Computed values

With DFT (r2SCAN), we obtain for molecular N$_2$ at an interstitial site in a-InGaZnO$_4$ with a reduced density of 4.75 g/cm³ (charge 0, as an N2 molecule, with N bonded to Zn at 2.35 Å, and N bonded to no metal) (remark: a learned potential made the glass) a distance between the two bonded nitrogen atoms of 1.092 angstrom, a largest harmonic vibrational wavenumber with only the defect atoms free to move of 2422 1/cm and an average Bader effective charge of the N in question of 0.01 e.